DFT results

rock-salt LiCl [Fm-3m] by DFT (PBEsol) => static k value 11.5; vs observed: static permittivity = 12 (NaCl type, infrared reflectivity oscillator fit)